r2SCAN molecular dynamics gives the recoil ejection of F from the surface of initially bare Ru(0001), then modified (added F: 1.3 per nm²) (kick along the outward normal to the F atom, which has 3 F-Ru bonds to the surface and is outermost, 0.76 nm² cell at 0 K, one trajectory after a recoil of 4.323 eV) (remark: the fragment may still share charge with the slab where its flight was stopped) a gain in potential energy (at 8.32 fs) of 0.77 eV, a gain in potential energy (at 18.07 fs) of 1.91 eV, a gain in potential energy (at 27.94 fs) of 2.67 eV, a gain in potential energy (at 42.37 fs) of 3.17 eV and a gain in potential energy (at 58.95 fs) of 3.39 eV.

r2SCAN molecular dynamics predicts that the recoil ejection of H from the surface of Si0.5Ge0.5(100), with OH on each dimer's Si and H on its Ge, on alternate sides of the row (kick along the outward normal to the H atom, which has 1 H-Ge bond to the surface and lies 0.64 Å below the highest atom, 1.22 nm² cell at 0 K, one trajectory after a recoil of 3.315 eV) has a gain in potential energy (at 2.26 fs) of 0.99 eV, a gain in potential energy (at 5.22 fs) of 2.21 eV, a gain in potential energy (at 9.55 fs) of 2.76 eV and a gain in potential energy (at 15.58 fs) of 2.99 eV.

r2SCAN molecular dynamics gives one impact of a neutral 15 eV Ar atom on clean amorphous Al2O3 surface (θi = 0°, aim point 0.1 Å off the centre of the largest gap between the top atoms, impact parameters 0.60 Å to O (1.6 Å below the top) and 1.78 Å to Al (1.7 Å below the top), T = 0 K, depth zero at the host's topmost atom and positive inward) (remark: one trajectory, not a mean; a learned potential made the glass) a gain in potential energy (at 1.3 fs) of -0.03 eV, a gain in potential energy (at 8.9 fs) of 0.12 eV, a gain in potential energy (at 16.7 fs) of 1.62 eV, a gain in potential energy (at 25.7 fs) of 5.60 eV, a gain in potential energy (at 42.9 fs) of 8.28 eV and a gain in potential energy (at 77.6 fs) of 10.07 eV.

r2SCAN molecular dynamics gives the recoil ejection of HfS from the surface of reconstructed m-HfO2(001) (initially bare) with 0.9 O→S substitutions per nm² (outward-normal kick to the whole HfS group incl. shared ligands, 5 Hf-O and 2 S-Hf bonds to the surface, Hf 0.88 Å below the highest atom, 1.06 nm² cell, 0 K, one trajectory, 21.61 eV recoil) a gain in potential energy (at 118.75 fs) of 15.00 eV, a gain in potential energy (at 155.43 fs) of 16.22 eV, a gain in potential energy (at 198.06 fs) of 16.85 eV and a gain in potential energy (at 242.65 fs) of 16.89 eV.

r2SCAN molecular dynamics gives the recoil ejection of O from the surface of O/Al(100) at a coverage of 6.3 atoms/nm² (outward normal impulse on an outermost oxygen atom bound to the surface via 3 aluminum neighbors, recoil energy 11.14 eV, one trajectory in a 1.27 nm² simulation cell at 0 K) a gain in potential energy (at 53.33 fs) of 9.02 eV and a gain in potential energy (at 66.39 fs) of 9.14 eV.

r2SCAN molecular dynamics predicts that one impact of a neutral 50 eV Ar atom on (2×1)-reconstructed silicon (100) surface with one fluorine atom bonded to each dimer atom (polar angle 0°, aim offset 0.1 Å from the middle of the largest open gap between the top atoms, incoming line 1.89 Å from Si (1.2 Å below top) and 0.15 Å from Si (2.5 Å below top), 0 K substrate, depths below the host's highest atom, negative above it) (remark: one trajectory, not a mean) has a gain in potential energy (at 503.9 fs) of 14.05 eV.

r2SCAN molecular dynamics predicts that the recoil ejection of S from the surface of S/Mo(110) at a coverage of 14.3 atoms/nm² (outward normal impulse on an outermost sulfur atom bound to 1 surface molybdenum atom, recoil energy 6.231 eV, one trajectory in a 0.84 nm² simulation cell at 0 K) has a gain in potential energy (at 127.18 fs) of 5.21 eV.

r2SCAN molecular dynamics gives the recoil ejection of H2O from the surface of rearranged amorphous SiO2 with free OH, then modified by adding 2.8 HCl per nm² (centre-of-mass kick of 1.018 eV on H2O away from the surface along its normal, not covalently bonded, O lying 0.83 Å below the highest atom, 1.45 nm² cell, 0 K, single run) (remark: may be off, as the trajectory didn't conserve energy well; a learned potential made the glass) a gain in potential energy (at 16.3 fs) of 0.11 eV, a gain in potential energy (at 32.8 fs) of 0.18 eV, a gain in potential energy (at 49.3 fs) of 0.28 eV, a gain in potential energy (at 68.8 fs) of 0.41 eV, a gain in potential energy (at 88.3 fs) of 0.51 eV and a gain in potential energy (at 109.3 fs) of 0.59 eV.